Simulation summary

According to MACE-MPA-0 (machine-learned potential), scandium gallium aluminum nitride (Sc$_2$GaAlN$_4$) in I$\bar{4}$, #82 (biaxially strained by +0.8% in the (001) plane) has an elastic strain energy of 0.611 meV per atom and a direction-averaged in-plane stress σ$_{ip}$ (positive for tension) of 0.923 GPa.
At the DFT (r2SCAN) level, Sr3InO in Pm-3m (-2% biaxial strain in the (001) plane) (remark: doubtful) shows an elastic strain energy of 2.791 meV per atom.
According to MEAM (force field), the Ti-Pd compound Ti$_3$Pd$_5$ in P4/mmm, #123 (biaxially strained by +0.8% in the (110) plane) has an elastic strain energy of 1.874 meV per atom and a direction-averaged in-plane stress σ$_{ip}$ (positive for tension) of 2.413 GPa.
According to MACE-MPA-0 (machine-learned potential), gallium aluminum nitride (GaAlN$_2$) in R$\bar{3}$m, #166 (sheared by +1.5% between the [0001] and [1$\bar{1}$00] axes) has an elastic strain energy of 0.657 meV per atom and a shearing stress of 1.553 GPa.